First-principles data

Calculations on the cleavage of one I atom from adsorbed SiI3N(CH3)2 to form SiI2N(CH3)2* and I* on the Sc/Si termination of ScSi(010) (axes chosen so that c < a < b) with rev-vdW-DF2 (remark: this method missed its lab check; it probably has a faster way to split; no saddle, as the path falls straight to the products; a reactant or product has no intact minimum) yield an energy of the proposed path's top relative to the gas-phase reactant of -1.32 eV. Calculations on SiH2Cl2* dissociation into SiHCl2* and H* on Si-terminated TaSi2(10-12) with 7.9 preadsorbed Br atoms per nm² (lateral cell area: 1.53 nm²) with r2SCAN+rVV10//rev-vdW-DF2 (remark: the same calculation in rev-vdW-DF2 missed its lab check on clean surfaces' barriers; the layer has a lower arrangement that the search missed; the surface itself rearranges; the layer rearranges into a higher form than its reference, and a lower one may exist; may include a further rebuilding of the surface; the barrier may be far too high, as the top wasn't joined to the reactant; no saddle, as the path falls straight to the products) yield an energy of the proposed path's top relative to the gas-phase reactant of 1.27 eV. Calculations on the reaction MoO2I2* → MoO2I* + I* on Mo(110) precovered with 10.7 Si per nm² (1.12 nm² cell) with optB88-vdW//rev-vdW-DF2 (remark: the same calculation in rev-vdW-DF2 missed its lab check on clean surfaces' barriers; no saddle, and the path may rise further; a reactant or product has no intact minimum) yield an energy of the proposed path's top relative to the gas-phase reactant of -3.09 eV. With r2SCAN+rVV10//rev-vdW-DF2, we obtain for the reaction TiBr4* → TiBr3* + Br* on Al-terminated γ-TiAl(110) precovered with 3.7 CH3CH(CH2)CH3 per nm² (lateral cell area: 1.37 nm²) (remark: the same calculation in rev-vdW-DF2 missed its lab check on clean surfaces' barriers; the surface itself rearranges; the layer rearranges into a higher form than its reference, and a lower one may exist; may include a further rebuilding of the surface; getting through the layer probably has a higher barrier; no saddle, as the path falls straight to the products; the slab's lower magnetic state isn't used) an energy of the proposed path's top relative to the gas-phase reactant of -0.43 eV. With RPBE//rev-vdW-DF2, we obtain for the reaction TiCpCl3* → Ti(cyclo[CCHCHCHCH])Cl3* + H* on Si-terminated C54-TiSi2(111) precovered with 13.9 H per nm² (lateral cell area: 1.36 nm²) (remark: the surface itself rearranges; the layer rearranges into a higher form than its reference, and a lower one may exist; may include a further rebuilding of the surface; no saddle was found on the path) an energy of the proposed path's top relative to the gas-phase reactant of 2.11 eV and an energy of the proposed path's top less that on the clean surface, both relative to the gas of 0.38 eV.